Calculated properties

Crystal	Symmetry	System	Theory	Remark	Result
initially clean Nb(110) after adsorption of 26.1 F atoms per nm²	-	removal of one surface atom as NbF3(g), 0.92 nm² cell	rev-vdW-DF2//r2SCAN+rVV10	not checked against measurements; a rebuilt layer, which a real surface needn't reach; an upper bound	removal energy (at the easiest site found, with any ligands taken from the surface) 4.78 eV
Nb_Al in the TiN(001)/a-Al2O3/TiN(001) stack with 5.2 excess O per nm²	-	2.2 Å from the electrode's outer plane at interface 1, at a site bonded to 1 N + 5 O, 8.6×10¹³ per cm²	LAK	one site in one model	number of Bader electrons that the electrode gains from the defect 0.68; Bader charge of the Nb atom 2.84 e
α-cristobalite SiO2(101) with 4.9 single silanols per nm²	-	band of the bend of CH bonded to two C and Hf (mixed with the C-C stretch of CH bonded to two C and Hf; the 4th highest in wavenumber of 6 such; 4 modes per cell) at the reacting site after the step O-H* + HfCp2Cl2 → O-Hf(C5H5)2Cl* + HCl, 1.6 nm² cell	GGA-PBEsol	such values missed their lab check in r2SCAN+rVV10; the product may have lower forms	harmonic wavenumber (intensity-weighted mean) 1008 cm-1
amorphous gallium-zinc oxide (1:1 Ga:Zn)	-	O atom (neighbours Ga at 1.81 Å (which has 4 O), Zn at 1.87 Å (4 O), Zn at 2.07 Å (5 O); 2.63 Å from the defect) at an O vacancy (charge +2; the missing O was bonded to 2 Ga and 2 Zn; nearest metals Ga at 2.2 Å, Zn at 2.4 Å, Zn at 2.5 Å, Ga at 2.6 Å and Ga at 3.2 Å)	LAK ΔSCF on r2SCAN geometries	not checked against measurements; a learned potential made the glass; without the cell's charged background, about 0.2 eV higher per unit of positive charge	core-level O 1s binding-energy shift (relative to its element's mean in the defect-free film) -0.26 eV
Si vacancy with added 2 H near the interface of nitrided SiO2 on 4H-SiC(11-20)	-	2.2 Å into the 4H-SiC from interface 1	TASK	one site in one model; shallow levels aren't counted; the defect moves or rebonds away from this site; includes a wider rearrangement of the stack; a broken-symmetry spin state	stable charge with the Fermi level at the VBM of 4H-SiC 2 e; stable charge with the Fermi level at the CBM of 4H-SiC -2 e
HfO2(001) (monoclinic, fluorinated, bridging F: 7.6 nm⁻²)	-	F atom (bonded to Cl; F-Cl 1.66 Å) of intact adsorbed ClF3, coverage 0.95 per nm²	HSE06 ΔSCF on r2SCAN+rVV10 geometries	not checked against measurements; one of several forms of this termination; the surface is metastable, as it has a lower form; at best metastable, as a reacted form is lower; less sure, as electrons probably drifted into a level that the hole pulls down	core-level F 1s binding-energy shift (relative to F bonded to Cl in gaseous ClF3, 1.71 Å from its heavy neighbour) 0.68 eV
α-GaN	-	zinc-vacancy pair (Zn_{Ga}–V_{Ga}), net spin 3 μB at charge -1 and 2 μB at charge -2	HISS + one-dimensional multiphonon theory with HSE06 coupling	the spin is unsure; the pair isn't bound at some charges; from an extrapolated curve; other routes probably dominate; such values missed their lab check badly, and real capture can be far faster	direct multiphonon capture cross-section at 300 K (electron capture at charge -1) 5.4e-24 cm²; direct multiphonon capture cross-section at 300 K (hole capture at charge -2) 1.2e-20 cm²
gaseous Si(nPr)Cl3	-	name: trichloro(propyl)silane	binary-encounter-Bethe (BEB) theory on G0W0 levels//ωB97X-D3(BJ)	not checked against measurements	total electron-impact ionization cross section at 100 eV 20.6 Å²; total electron-impact ionization cross section at 200 eV 15.9 Å²; total electron-impact ionization cross section at 500 eV 9.12 Å²; total electron-impact ionization cross section at 1000 eV 5.47 Å²
reaction Ni(tmeda)Cl2* → Ni(tmeda)Cl* + Cl* on Al/Ni-terminated NiAl(110) precovered with 3.0 CH3CH(CH2)CH3 per nm²	-	1.64 nm² cell, tmeda: tetramethylethylenediamine	rev-vdW-DF2	the barrier may be far too high, as the path may not begin at the reactant's lowest pose	Ni-Cl distance in the transition state (breaking bond) 2.64 Å; magnitude of the transition state's imaginary frequency (rigid slab) 29 cm-1; net Bader charge on the adsorbate in the transition state -0.78 e; zero-point correction to the forward barrier -0.01 eV
clean Rh(111)	-	Cl atom (in Cl4Nb; bonded to Nb, and to Rh of the surface; one of 3 alike) of reacted NbCl5 (split into Cl4Nb (on Rh) and Cl (on Rh)), coverage 1.01 per nm²	r2SCAN ΔSCF on r2SCAN+rVV10 geometries	not checked against measurements; other products may be lower	core-level Cl 2p3/2 binding-energy shift (relative to Cl bonded to Nb in gaseous NbCl5, a mean over 5 such atoms, after adding the adsorbate-free surface's work function) -2.22 eV; initial-state part of the Cl 2p3/2 shift (relative to Cl bonded to Nb in gaseous NbCl5, a mean over 5 such atoms, after adding the adsorbate-free surface's work function) 0.17 eV; final-state (screening) part of the Cl 2p3/2 shift (relative to Cl bonded to Nb in gaseous NbCl5, a mean over 5 such atoms, after adding the adsorbate-free surface's work function) -2.39 eV
rutile SnO2	P4_2/mnm	chromium at the tin position (Cr_{Sn}), charge +2, spin 1, about C2v symmetry, nucleus: Cr with 6 O at 1.67 to 2.26 Å, part of the defect and with the most spin	DD-PBE0 on HSE06 geometries	not checked against measurements	quadrupole coupling eQVzz/h of ⁵³Cr -44.6 MHz
V_O complex with 2 N replacing 2 neighboring O, near the a-Al2O3/a-InGaZn4O7 interface	-	0.1 Å into the amorphous Al2O3 from interface 1	HSE	one site in one model; involves a charge at which two N have bonded as N2 or its anion; the defect moves or rebonds away from this site	net spin moment (charge state +5) 1 μB; largest Hirshfeld spin of one atom, on N (charge state +5) 0.40 μB
the reaction Si2H6* → SiH3SiH2* + H* on Ir(211) precovered with 1.6 hfac per nm²	-	1.82 nm² cell, hfac: hexafluoroacetylacetonate	rev-vdW-DF2	this method missed its lab check on clean surfaces' barriers; any barrier to entering the layer is left out	energy of the transition state relative to the gas-phase reactant -0.26 eV
amorphous In-Zn oxide (In:Zn = 1:2)	-	O atom (bonded to 4 Zn; 3.43 Å from the defect) at an O vacancy (charge +2; the missing O was bonded to 1 In and 3 Zn; nearest metals Zn at 1.9 Å, Zn at 2.3 Å, In at 2.3 Å, Zn at 2.6 Å and Zn at 2.9 Å)	r²SCAN	not checked against measurements; a learned potential made the glass; without the cell's charged background, about 0.2 eV higher per unit of positive charge; with the core hole its sign may differ	initial-state O 1s binding-energy shift (relative to its element's mean in the defect-free film) 0.05 eV; initial-state O 1s binding-energy shift (relative to the same atom without the defect) -0.07 eV
amorphous-phase Al2O3 with a clean, unfunctionalized surface	-	etch step *AlBr2 + HBr(g) → *AlBr2-Br + H (on 1 Br) (HBr splitting its H-Br bond; once the site has reacted with 2 HBr), at a site with one Al that starts bonded to O at 1.70, O at 1.78, O at 1.83 and Br at 2.29 Å, 1.11 nm² cell	r2SCAN+rVV10	one patch of a glass that a learned potential made; the reference surface relaxed to a lower form; the site starts with other ligands than the equation's	highest occupied level of the slab (before the step, relative to vacuum) -7.51 eV; lowest unoccupied level of the slab (before the step, relative to vacuum) -3.12 eV
(0001) surface of AlN, hydrogen-terminated away from the reaction site	-	reaction GaCl3(g) + NH2* → NH(GaCl2)* + HCl(g) (exchange with a surface group; the two bonds swap partners) at a surface Al atom, H on three top atoms in four, a neighbouring Al bears H, 1.00 nm² cell	ωB97M-V//r2SCAN+rVV10	not checked against measurements; a higher saddle may lie on the way; a lower path may exist; no saddle was found; the surface rearranged as it relaxed	activation barrier (from the start of the path) 3.20 eV
gas-phase dissociative electron attachment e⁻ + B(iPr)3 → B(iPr)2⁻ + iPr	-	-	PBE0-D3(BJ)//ωB97X-D3(BJ)	not checked against measurements	thermochemical threshold energy at 0 K 3.79 eV
bilayer of α-In2Se3-type Al2Te3 (fourfold side down) sliding from AbBcA BaAcB to AbBcA CbBaC stacking	-	sites lettered from the bottom, anions in capitals	DFT-LDA	not checked against measurements; rough, as the gap is nearly or fully closed; the LDA lacks long-range dispersion	interlayer binding energy (in AbBcA BaAcB stacking) 10.56 meV/Å²
monoclinic As2Se3	P2_1/c	rhenium at the arsenic position (Re_{As}), on the 4e site with 3 Se neighbours at a mean 2.43 Å	r2SCAN+rVV10	-	Bader charge of the Re atom (defect charge 0) 0.75 e; Bader charge of the Re atom (defect charge -1) 0.71 e; Bader charge of the Re atom (defect charge -2) 0.65 e
gaseous SiH2(OiPr)	-	name: dihydrido(isopropoxo)silicon	G0W0@ωB97X-D3(BJ)//ωB97X-D3(BJ)	not checked against measurements	binding energy of occupied level 19 (counted from the highest, with levels of like energy grouped) 22.7 eV; binding energy of occupied level 20 (counted from the highest, with levels of like energy grouped) 24.9 eV; binding energy of occupied level 21 (counted from the highest, with levels of like energy grouped) 31.2 eV
the gas-phase abstraction Ti(CH3)Cl3 + O → Ti(CH2)Cl3 + OH	-	-	ωB97M-V//ωB97X-D3(BJ)	-	Eckart tunneling factor at the highest transition state (100 °C) 6.2; Eckart tunneling factor at the highest transition state (200 °C) 3.1; Eckart tunneling factor at the highest transition state (300 °C) 2.2; Eckart tunneling factor at the highest transition state (400 °C) 1.8
halite-structure MgO with 1 Ge at Mg sites plus 1 Mg vacancy, 16 formula units per cell	-	lowest-energy arrangement found, stress-free, space group I4/mmm, pseudocubic axes with a ≤ b ≤ c, single domain at 0 K, clamped strain	GGA-PBEsol	the same calculation in r2SCAN+rVV10 missed its lab check; r2SCAN+rVV10 misses the rise in permittivity seen in real (Be,Mg)O films	mean static permittivity 11.0; static permittivity along a 11.7; static permittivity along b 11.7; static permittivity along c 9.68
Mo(N(CH3)2)2* → Mo(N(CH3)2)* + N(CH3)2* on Si-terminated Mo5Si3(110)	-	-	optB88-vdW//rev-vdW-DF2	the same calculation in rev-vdW-DF2 missed its lab check	activation barrier from the adsorbed reactant 0.47 eV
amorphous In-Ga oxide (In:Ga = 1:1)	-	O atom (neighbours Ga at 1.84 Å (which has 4 O), Ga at 1.86 Å (4 O), In at 2.16 Å (5 O); 3.61 Å from the defect) at an O vacancy (charge +2; the missing O was bonded to 1 In and 2 Ga; nearest metals Ga at 1.8 Å, In at 1.9 Å, Ga at 2.9 Å, Ga at 3.2 Å and In at 3.7 Å)	HSE06 on r2SCAN geometries	such values missed their lab check; a learned potential made the glass; the sign means little, as η is near 1	quadrupole coupling C_Q of ¹⁷O 5.38 MHz; field-gradient asymmetry η 0.84